crystal; system; theory; remark; Ru 3d5/2 binding energy (referenced to the Fermi level, calibrated to one measured line) [eV]; binding energy offset of the ruthenium 3d5/2 photoemission peak from the substrate's own peak [eV]; ΔBE_initial(Ru 3d5/2) vs. substrate peak [eV]; core-hole screening contribution to the Ru 3d5/2 BE shift relative to the substrate signal [eV]
Ru(0001) with a quarter monolayer of atomic oxygen adsorbed at hcp hollows in a (2×2) arrangement; "surface Ru atom (bonded to 9 Ru, and to O of the adsorbate; 1.2 Å below the adsorbate-free surface's top heavy atom) beside intact adsorbed (3-aminopropyl)triethoxysilane, adsorption density 0.57 nm⁻²"; r²SCAN ΔSCF on r²SCAN+rVV10 geometries; its lab check passed, but had no case like this; 279.59; -0.41; -0.34; -0.07